Simulation summary

- TaAl intermetallic [P63/mmc], neutral Ta_Al, 36-atom simulation cell, Ta-rich chemical potentials: GGA-PBEsol E_f 0.5 eV
- tantalum selenide (TaSe3) [P21/m], Mg_Ta (site 2 of 2), on 1 of 8 sublattice sites: r²SCAN+rVV10 substitution energy 1.8 eV
- La2InBi5 intermetallic [Cmmm], Sn_In, on 1 of 4 sublattice sites: r²SCAN substitution energy 0.1 eV
- Sr2Ca6IrPd intermetallic [Fm-3m]: r²SCAN electronic DOS in a window of about ±0.4 eV centered on the Fermi energy 0.685 states/eV per atom
- Sc2SiTe [R-3m]: PET-OMat-S (machine-learned potential) cell volume per atom 23 Å^3/atom
- PdTl2ClBr3 [Amm2], (010) surface, film thickness 10.1 Å: PET-OMat-S (machine-learned potential) specific surface energy 0.1 J m-2
- Pd8AgGa2 intermetallic [C2/m], (110) surface, film thickness 7.6 Å: r²SCAN+SOC computed band gap 0.0 eV
- ordered Sr1.5Ca0.5AuP [Cm]: HSE density ρ 5.046 g/cc, average nearest-neighbor distance 3.022 Å, lattice constant a 15.16 Å, length of lattice vector b 4.391 Å, lattice constant c 7.601 Å, β angle of the conventional unit cell 99.30 deg